Computed values

Compound & Symmetry & System & Theory & Lattice thermal conductivity in its best direction at 300 K by the Boltzmann equation in r2SCAN+U [W/(m K)] & Mean lattice thermal conductivity with one isotope of each element at 300 K by the Boltzmann equation in r2SCAN+U [W/(m K)] & Share of the heat-carrying phonons' scattering that is by four-phonon collisions at 300 K by the Boltzmann equation in r2SCAN+U [%] & Free path beyond which half of the heat is carried at 300 K by the Boltzmann equation in r2SCAN+U [nm] & Lattice thermal conductivity along a at 300 K by the Boltzmann equation in r2SCAN+U [W/(m K)] & Lattice thermal conductivity along b at 300 K by the Boltzmann equation in r2SCAN+U [W/(m K)] \\
\hline
CoAl(BO3)2 & R-3 & temperature: 300, grain: 20 & r2SCAN+U & 50.86 & 48.05 & 2.0 & 65.8 & 50.86 & 50.86 \\